DFT results

hybrid DFT (HSE06) gives Ba₂H₂O₂ClBr in P3m1 (remark: without LO-TO splitting) an ω_max(Γ) of 3819 cm-1.
DFT-PBEsol predicts that Ba₂AgCuTe₂F₂ in P-4m2 (remark: without LO-TO splitting) has an ω_max(Γ) of 241 cm-1.
DFT-PBEsol predicts that KPF6 in Fm-3m (remark: without LO-TO splitting) has an ω_max(Γ) of 805 cm-1.
hybrid DFT (HSE06) predicts that Ti₃Mo₂Al in P4/mmm (remark: without LO-TO splitting) has an ω_max(Γ) of 324 cm-1.
DFT-PBEsol predicts that Mg3BeS4 in R-3m (remark: without LO-TO splitting) has an ω_max(Γ) of 461 cm-1.
DFT-PBEsol gives Cu₃In in Pm-3m (remark: without LO-TO splitting) an ω_max(Γ) of 213 cm-1.
DFT (r2SCAN) gives AuBiOTe in Cmme (remark: without LO-TO splitting) an ω_max(Γ) of 368 cm-1.
DFT-PBEsol predicts that Ti₄TaMo₃Al₂ in P4mm (remark: without LO-TO splitting) has an ω_max(Γ) of 319 cm-1.
DFT-PBEsol gives CoNi₃Ga₄Ge₄ in I-42m ([110] axis strained uniaxially by -1.2%) (remark: without LO-TO splitting) an ω_max(Γ) of 269 cm-1.
DFT (r2SCAN) gives InGaAl₂N₄ in R-3m (remark: without LO-TO splitting) an ω_max(Γ) of 749 cm-1.
DFT (r2SCAN) predicts that BaMnWO₆ in P312 ([11-20] axis strained uniaxially by +1%) (remark: without LO-TO splitting) has an ω_max(Γ) of 798 cm-1.
DFT-PBEsol predicts that ScLiS₂ in R3m (remark: without LO-TO splitting) has an ω_max(Γ) of 455 cm-1.